Calculated properties

compound; space group; case; method; remark; result
IrSbS; Pca2_1; (010)-oriented surface, t_film = 12.0 Å; r2SCAN+rVV10; -; surface energy 1.88 J/m²
MoSTe; Pnma; Sb substituting for Te, 1 in 8; r2SCAN+D3(BJ); -; "lattice constant a 13.81 Å; lattice constant b 3.319 Å; lattice constant c 5.746 Å; mean distance from the doped site to its 3 nearest neighbours 2.768 Å; change in volume per atom -1.087 %"
Zr6AlAs2; -; film with its surfaces parallel to the (10-10) planes, thickness: approx. 13 Å, indexing: ordered cell, substitution: Hf for outermost Zr; PBEsol; -; work function 3.68 eV
ZnAl; P4/nmm; neutral interstitial C atom, aluminum-rich, 32 atoms/cell; AM05; doubtful: it includes the strain energy of another functional's geometry; formation energy 1.47 eV
Sc6IrO12; R-3; neutral O-site vacancy (3-fold site), 38-atom simulation cell; PBE0; -; "calculated widest gap near the Fermi level 2.556 eV; calculated gap between filled and empty levels 2.556 eV; net spin moment of the cell 4 μB; largest spin moment on one atom 1.057 μB"
Sr2Cu4GeP3; P-4m2; neutral Sr-site vacancy, 40-atom host supercell, chemical potentials taken from the elemental phases; r2SCAN; -; formation energy 3.81 eV
In2GaAs3; R3; Si dopant on a Ga site (site 1 of 2), substituted fraction x = 1/4; r2SCAN; -; calculated gap between filled and empty levels 0.000 eV
ordered InP0.8Sb0.2; Imm2; -; mTASK; -; mean electron effective mass 0.09 electron masses